First-principles data

Within r2SCAN meta-GGA, Cu1 F4 Tl2 (space group #139) is found to have an in-plane electron effective mass m*_ab of 4.3 m₀ and an effective electron mass in the c direction of 4.6 m₀. C20H8F6O6 (space group #2) was studied in r2SCAN+rVV10, where its electron mass 3° off the [110] direction equals 3.4 m₀ and its electron mass 17° off the [1−10] direction equals 33 m₀. NaCuMgSe2 (space group P2/c) was studied in r2SCAN meta-GGA, where its electron effective mass along the b axis equals 0.33 m₀, its electron effective mass at 3° from the normal to the bc plane equals 0.35 m₀ and its electron mass 3° off the c-axis equals 0.42 m₀. Within r2SCAN+rVV10, Ag1 Al1 Se1 Te1 (space group #24) is found to have an effective electron mass in the c direction of 0.16 m₀, an electron effective mass along [100] of 0.18 m₀ and an electron effective mass along the b axis of 0.19 m₀. Within r2SCAN meta-GGA, YP5 (space group P21/m) is found to have an electron effective mass at 19° from the normal to the bc plane of 0.34 m₀, an electron mass 19° off the c-axis of 0.45 m₀ and an electron effective mass along the b axis of 1.1 m₀. Within r2SCAN+rVV10, C8H17N3O4S2 (space group P21) is found to have an electron m* at 2° relative to the a axis of 3.2 m₀ and an electron effective mass along the b axis of 42 m₀. Within r2SCAN meta-GGA, Cd3 Cs1 Li1 O4 (space group #8) is found to have an electron effective mass at 9° from the normal to the bc plane of 0.26 m₀, an electron effective mass along the b axis of 0.28 m₀ and an electron mass 9° off the c-axis of 0.33 m₀. Cs3Tl3PbBr8 (space group R-3m) was studied in r2SCAN+rVV10, where its in-plane electron effective mass m*_ab equals 0.42 m₀ and its effective electron mass in the c direction equals 1.1 m₀.